{"compound": "H2InIBr4", "space_group": "P1", "method": "LDA", "remark": "doubtful: it includes the strain energy of another functional's geometry", "formation energy per atom [eV per atom]": -0.70}
{"compound": "TiPtS3Se", "space_group": "P3m1", "method": "SevenNet-0 (machine-learned potential)", "remark": "doubtful: it includes the strain energy of another functional's geometry", "formation energy per atom [eV per atom]": -0.71}
{"compound": "ZnTe", "space_group": "P6422", "system": "+2.25% uniaxial strain along [0001]", "method": "TASK", "theoretical lowest direct bandgap [eV]": 1.718, "lab value": "unstrained ZnTe (sphalerite, F-43m): band gap = 2.25 eV (at Γ)"}
{"compound": "SnHfO3", "space_group": "R3m", "system": "under biaxial strain of -4.5% in the (0001) plane", "method": "LAK", "strain-induced change in total energy [meV/atom]": 61.48, "mean in-plane normal stress in the tension-positive convention [GPa]": -15.17}
{"compound": "W2CrSi2C5", "space_group": "P3m1", "method": "HSE12", "DOS within ~0.2 eV of E_F [states/eV per atom]": 0.166, "near-E_F spin polarization [%]": 23.46, "highest spin moment of any atom [Bohr magnetons]": 2.363}
{"compound": "Mg2Cu3Sb", "space_group": "R-3m", "method": "r²SCAN", "DOS within ~0.2 eV of E_F [states/eV per atom]": 0.255}
{"compound": "Mg2BeSe3", "space_group": "Cc", "method": "MACE-MPA-0 (machine-learned potential)", "frequency of the lowest Γ-point optical mode (negative values denote imaginary frequencies) [cm-1]": 68.97}
{"compound": "Ag5Sn", "space_group": "R32", "method": "r²SCAN", "cell parameter a [Å]": 5.118, "cell parameter along the c axis [Å]": 14.47, "theoretical density [g/cm3]": 9.989, "average distance from each atom to its closest neighbor [Å]": 2.942, "shortest center-to-vertex distance in the Ag coordination polyhedron [Å]": 2.936, "distance from silver to the furthest atom in its first coordination sphere [Å]": 2.964}
{"compound": "MgScZr", "space_group": "P3m1", "method": "revTPSS", "formation energy per atom [eV per atom]": 0.02}
{"compound": "Ba2LuWO6", "space_group": "C2/m", "method": "r²SCAN", "DOS within ~0.2 eV of E_F [states/eV per atom]": 0.305}
{"compound": "AcF2I", "space_group": "P-3m1", "system": "uniaxial [1-100] strain of -0.8%", "method": "HSE06+D3(BJ)", "theoretical electronic band gap [eV]": 5.30}
{"compound": "Mg5HgS2Te4", "space_group": "P3m1", "method": "PBEsol", "hole conductivity effective mass (directional harmonic mean) [m0]": 0.251}
{"compound": "Al3P2As", "space_group": "I-4m2", "method": "LDA", "hole conductivity effective mass (directional harmonic mean) [m0]": 0.306, "Voigt–Reuss–Hill shear modulus [GPa]": 47.08, "Young's modulus E in the Hill approximation [GPa]": 119.0, "elastic modulus C11 [GPa]": 156.2, "elastic modulus C12 [GPa]": 33.35}
{"compound": "Sr2MnO2F2", "space_group": "I4/mmm", "system": "with the lattice vectors of Sr2CuO2F2", "method": "r²SCAN", "remark": "without LO-TO splitting", "highest Γ-point phonon frequency [cm-1]": 467}
{"compound": "CsMgSb", "space_group": "P4/nmm", "method": "HSE12", "theoretical electronic band gap [eV]": 1.53}
{"compound": "BaMgAsBr", "space_group": "P4/nmm", "system": "under biaxial strain of +2% in the (110) plane", "method": "r²SCAN", "frequency of the lowest Γ-point optical mode (negative values denote imaginary frequencies) [cm-1]": 32.02, "direction-averaged optical dielectric constant": 6.180, "isotropically averaged refractive index n(λ → ∞)": 2.486}